Computed values

Task: estimate the ωB97M-V//PBE0-D3(BJ) result for the gas-phase reaction Rh(acac)3 + HF → RhF(acac)2 + Hacac (acac: acetylacetonato) (remark: not checked against measurements; the saddle lies below the separated products; the barrier from the reactants' complex may be much higher).
Answer: one-step activation enthalpy at 298 K relative to the separated reactants 93.0 kJ/mol, GTS − ΣG(separated reactants) at 298 K and 1 bar, one step 131 kJ/mol, GTS − ΣG(separated reactants) at 500 K and 1 bar, one step 158 kJ/mol and GTS − ΣG(separated reactants) at 700 K and 1 bar, one step 185 kJ/mol